Simulation summary

Compound; Space group; System; Method; Remark; Result
NiCoFe2; P4/mmm; -; GGA-PBEsol; -; "density of states within about 0.2 eV of the Fermi level 1.183 states/eV per atom; mean Fermi velocity 2.429 10⁵ m/s; spin polarisation near the Fermi level -75.21 %; largest spin moment on one atom 2.682 μB"
NbTiN2; I4_1/amd; (001) surface, thickness t = 8.6 Å; GGA-PBEsol; -; density of states within about 0.2 eV of the Fermi level 0.512 states/eV per atom
GeBiSbSe4; R3m; -; rSCAN; doubtful: it includes the strain energy of another functional's geometry; formation energy -0.26 eV per atom
Ga4ScAl3P8; Fmm2; -; PET-MAD-S 1.6 (machine-learned potential); -; "shear modulus (Hill average) 35.22 GPa; Young's modulus (Hill average) 91.81 GPa; highest zone-centre vibration of the computed cell 449.4 cm⁻¹; energy of mixing from GaAlP2 and GaScP2 in the P-4m2 structure 22.70 meV/atom; Poisson's ratio (Hill average) 0.303; longitudinal speed of sound in a polycrystal 6.240 km/s"
VBGe2; P3m1; -; r²SCAN; -; volume 15.3 Å³ per atom
NaLiTaNbO6; C2; neutral Cu interstitial, 30-atom cell, from the pure elements; AM05; doubtful: it includes the strain energy of another functional's geometry; formation energy 2.82 eV
Sc3HfN4; Pm-3m; point defect C(N) (next to 2 Hf and 4 Sc), 1/16 substitution; DFT-LDA; -; density of states within about 0.4 eV of the Fermi level 0.135 states/eV per atom
ordered LiCl0.75Br0.25; Cmmm; point defect Te(Cl) (site 2 of 2), 1/12 substitution; PET-OMat-S+D3(BJ) (machine-learned potential); -; substitution energy 4.20 eV